Simulation summary

TaN (10-10) [P-6m2] deposited on cubic Dy2O3 (110)
functional: r2SCAN+rVV10 with HSE06 band edges
remark: this method failed a lab check: a barrier's change between two metals on one substrate; 4f levels left out
Schottky barrier height for electrons: 2.11 eV
Schottky barrier height for holes: 3.38 eV

cubic Cr3Si (100) deposited on tetragonal Sr4As2O (001)
functional: r2SCAN+rVV10 with HSE06 band edges
remark: this method failed a lab check: a barrier's change between two metals on one substrate
Schottky barrier height for electrons: 0.54 eV
Schottky barrier height for holes: 1.20 eV